First-principles data

When an In atom (bonded to 6 O; 2.51 Å from the defect) at interstitial H (charge -1; as a hydroxyl; nearest metals Zn at 2.4 Å, Zn at 2.5 Å, In at 2.5 Å, In at 2.6 Å and In at 2.7 Å) in amorphous In-Zn mixed oxide with a molar In-to-Zn ratio of 1:1 is calculated with DFT (r2SCAN) (remark: not checked against measurements; a learned potential made the glass; it may ionize in a larger cell; metals trap two of the electrons, and in HSE06 such forms are almost never as stable as charge +1; includes a lasting rearrangement of the glass; without the cell's charged background, about 0.2 eV higher per unit of positive charge; with the core hole its sign may differ), the initial-state In 1s core-level binding energy shift relative to the In average in the defect-free film is -0.22 eV and the initial-state In 1s core-level binding energy shift relative to the same atom in the defect-free structure is 0.15 eV.